First-principles data

formula; symmetry; system; theory; remark; highest-frequency Γ mode without LO–TO splitting [1/cm]
C4GeSi3Ta2; I-4m2; -4.5% biaxial strain in the (110) plane, other dimensions held; PET-OMat-S (machine-learned potential); without LO-TO splitting; 859
Cd5SSe3Te; R3m; at 8 GPa; DFT-HSE06; without LO-TO splitting; 320
NbOsP; F-43m; -; DFT-HSE06; without LO-TO splitting; 276
In2N5Sc2Y; Cm; -; DFT-PBEsol; without LO-TO splitting; 590
MgHfIrGa; F-43m; -; DFT (LDA); without LO-TO splitting; 317
B2BaHfO6; R-3; +1% uniaxial strain along [11-20]; DFT-r2SCAN; without LO-TO splitting; 1261
Cd4Hg2SSe5; P3m1; -; DFT-r2SCAN; without LO-TO splitting; 258
Ga2MnNi3; P-3m1; +1.5% biaxial strain in the (0001) plane; DFT-PBEsol; without LO-TO splitting; 263
dicobalt boride (Co2B); I4/mcm; -0.8% biaxial strain in the (001) plane; DFT-r2SCAN; without LO-TO splitting; 540
Y2RuNi; P4/mmm; -; HSE12; without LO-TO splitting; 229
Ni5V; Cmmm; -; DFT-PBEsol; without LO-TO splitting; 289
YZrCu2Ge2; P-6m2; -; PET-MAD-S 1.6 (machine-learned potential); without LO-TO splitting; 266